{"compound": "BaNiRh2", "space_group": "R-3m", "method": "r²SCAN", "5p-projected electron count per Ba site in the occupied bands": 6.0, "centroid of the occupied Ba 5p PDOS (EF = 0) [eV]": -13.43, "3d-projected electron count per Ni site in the occupied bands": 8.8, "centroid of the occupied Ni 3d PDOS (EF = 0) [eV]": -1.78, "4d-projected electron count per Rh site in the occupied bands": 8.4, "centroid of the occupied Rh 4d PDOS (EF = 0) [eV]": -2.51}
{"compound": "AlGa2Y", "space_group": "No. 63", "method": "r²SCAN", "3p-projected electron count per Al site in the occupied bands": 2.0, "centroid of the occupied Al 3p PDOS (EF = 0) [eV]": -4.03}
{"compound": "ScPSe", "space_group": "No. 62", "method": "r²SCAN", "3d-projected electron count per Sc site in the occupied bands": 1.8, "3p-projected electron count per P site in the occupied bands": 3.5, "4p-projected electron count per Se site in the occupied bands": 4.6, "centroid of the occupied Se 4p PDOS (EF = 0) [eV]": -3.35}
{"compound": "ZrNaRbS3", "space_group": "No. 15", "method": "r²SCAN+rVV10", "4p-projected electron count per Rb site in the occupied bands": 6.0, "DOS-weighted average of E − E_VBM over occupied Rb 4p states [eV]": -9.97, "4d-projected electron count per Zr site in the occupied bands": 2.6, "3p-projected electron count per S site in the occupied bands": 4.9, "DOS-weighted average of E − E_VBM over occupied S 3p states [eV]": -1.62}
{"compound": "Pd5AgBi", "space_group": "P4/mmm", "method": "r²SCAN", "4d-projected electron count per Pd site in the occupied bands": 9.4, "centroid of the occupied Pd 4d PDOS (EF = 0) [eV]": -2.36, "4d-projected electron count per Ag site in the occupied bands": 9.8, "centroid of the occupied Ag 4d PDOS (EF = 0) [eV]": -4.19, "6s-projected electron count per Bi site in the occupied bands": 1.7, "centroid of the occupied Bi 6s PDOS (EF = 0) [eV]": -11.44}
{"compound": "Ga2EuAs2O7", "space_group": "No. 155", "method": "r²SCAN", "2p-projected electron count per O site in the occupied bands": 4.7, "DOS-weighted average of E − E_VBM over occupied O 2p states [eV]": -6.41}
{"compound": "Ru2BiLuO7", "space_group": "No. 74", "method": "r²SCAN", "5d-projected electron count per Lu site in the occupied bands": 1.1, "DOS-weighted average of E − E_VBM over occupied Lu 5d states [eV]": -4.97, "4f-projected electron count per Lu site in the occupied bands": 14, "DOS-weighted average of E − E_VBM over occupied Lu 4f states [eV]": -3.97, "6s-projected electron count per Bi site in the occupied bands": 1.8, "DOS-weighted average of E − E_VBM over occupied Bi 6s states [eV]": -9.32}
{"compound": "Ag3GdP2S8", "space_group": "No. 15", "method": "r²SCAN", "4d-projected electron count per Ag site in the occupied bands": 9.9, "DOS-weighted average of E − E_VBM over occupied Ag 4d states [eV]": -3.06, "5d-projected electron count per Gd site in the occupied bands": 1.8, "4f-projected electron count per Gd site in the occupied bands": 7.1, "DOS-weighted average of E − E_VBM over occupied Gd 4f states [eV]": -4.86, "3p-projected electron count per P site in the occupied bands": 2.8}
{"compound": "Ni(VO)2(PO4)2·4H2O", "space_group": "No. 87", "method": "r²SCAN+U", "3p-projected electron count per P site in the occupied bands": 1.0, "DOS-weighted average of E − E_VBM over occupied P 3p states [eV]": -6.48, "2p-projected electron count per O site in the occupied bands": 5.0, "DOS-weighted average of E − E_VBM over occupied O 2p states [eV]": -4.42}
{"compound": "GaMg7", "space_group": "No. 187", "method": "r²SCAN", "4s-projected electron count per Ga site in the occupied bands": 1.8, "centroid of the occupied Ga 4s PDOS (EF = 0) [eV]": -6.07, "4p-projected electron count per Ga site in the occupied bands": 3.5, "centroid of the occupied Ga 4p PDOS (EF = 0) [eV]": -2.65}
{"compound": "La3Sb2Te", "space_group": "No. 71", "method": "r²SCAN+rVV10", "5d-projected electron count per La site in the occupied bands": 2.0, "4f-projected electron count per La site in the occupied bands": 0.2, "centroid of the occupied La 4f PDOS (EF = 0) [eV]": -2.00, "5s-projected electron count per Sb site in the occupied bands": 1.5, "centroid of the occupied Sb 5s PDOS (EF = 0) [eV]": -9.18, "5p-projected electron count per Sb site in the occupied bands": 3.7}
{"compound": "Zr2Zn2Ga", "space_group": "Cmmm", "method": "r²SCAN", "4d-projected electron count per Zr site in the occupied bands": 3.4, "centroid of the occupied Zr 4d PDOS (EF = 0) [eV]": -1.69, "3d-projected electron count per Zn site in the occupied bands": 9.9, "centroid of the occupied Zn 3d PDOS (EF = 0) [eV]": -7.32, "4s-projected electron count per Ga site in the occupied bands": 1.2, "centroid of the occupied Ga 4s PDOS (EF = 0) [eV]": -6.60}
{"compound": "AgGdPbTe3", "space_group": "No. 11", "method": "r²SCAN+rVV10", "4d-projected electron count per Ag site in the occupied bands": 9.9, "DOS-weighted average of E − E_VBM over occupied Ag 4d states [eV]": -4.15, "6s-projected electron count per Pb site in the occupied bands": 2.0, "DOS-weighted average of E − E_VBM over occupied Pb 6s states [eV]": -7.75, "6p-projected electron count per Pb site in the occupied bands": 1.7, "5d-projected electron count per Gd site in the occupied bands": 2.0}
{"compound": "NaP2Po", "space_group": "P21/m", "method": "r²SCAN+rVV10", "3p-projected electron count per P site in the occupied bands": 3.4, "DOS-weighted average of E − E_VBM over occupied P 3p states [eV]": -4.36, "6p-projected electron count per Po site in the occupied bands": 4.4, "DOS-weighted average of E − E_VBM over occupied Po 6p states [eV]": -1.77}
{"compound": "Sn4Sc3La2", "space_group": "No. 14", "method": "r²SCAN", "5s-projected electron count per Sn site in the occupied bands": 1.4, "centroid of the occupied Sn 5s PDOS (EF = 0) [eV]": -7.31, "5p-projected electron count per Sn site in the occupied bands": 3.1, "centroid of the occupied Sn 5p PDOS (EF = 0) [eV]": -2.02}
{"compound": "AgBaBr3", "space_group": "No. 12", "method": "r²SCAN+rVV10", "4d-projected electron count per Ag site in the occupied bands": 9.9, "DOS-weighted average of E − E_VBM over occupied Ag 4d states [eV]": -2.03, "5p-projected electron count per Ba site in the occupied bands": 6.0, "DOS-weighted average of E − E_VBM over occupied Ba 5p states [eV]": -11.94, "4p-projected electron count per Br site in the occupied bands": 5.7, "DOS-weighted average of E − E_VBM over occupied Br 4p states [eV]": -2.03}